{"formula": "CsICl2(11-20) [R-3m] with a Cu3Al(100) [Pmmn] overlayer", "xc": "r2SCAN+rVV10", "remark": "this method failed a lab check: work of separation", "work of separation [J/m²]": 1.16}
{"formula": "Co3Rh electrode on ZrO2", "xc": "r2SCAN", "remark": "a learned potential made the glass", "work function of the parted electrode [eV]": 4.452, "unrelaxed work of separation [J/m²]": 1.808}